{"compound": "Ba2Ag4O3", "space_group": "P6_3/mmc", "method": "r2SCAN", "formation energy per atom [eV/atom]": -1.2}
{"compound": "(031)-oriented InSn2Sb surface", "space_group": "Pmmn", "method": "r2SCAN+rVV10", "specific surface energy [J/m2]": 0.7}
{"compound": "HfSiF8", "space_group": "P-42_1m", "method": "r2SCAN+rVV10", "computed minimum direct band gap [eV]": 5.71}
{"compound": "V2O5", "space_group": "P4/nmm", "method": "r2SCAN+U+rVV10", "crystal density [g cm⁻³]": 3.44, "lab value": "V2O5 (shcherbinaite, Pmmn): density = 3.36 g/cm³ (synthetic)"}